Computed values

We ran r2SCAN+rVV10 on an O atom (bonded to H and C, and to Ga of the surface; donating 2 H bonds to O) of intact adsorbed MeOH on hydroxylated β-Ga2O3(010) surface with 5.8 terminal and 5.8 bridging OH groups per nm² (coverage 0.73 per nm²) and found that its bond length O-H is 0.98 Å, its bond length O-C is 1.44 Å, its bond length O-Ga (to the surface) is 2.13 Å, its shortest hydrogen-bond length from H to its acceptor (donated to O) is 2.12 Å and its height above the adsorbate-free surface's top heavy atom is -0.2 Å.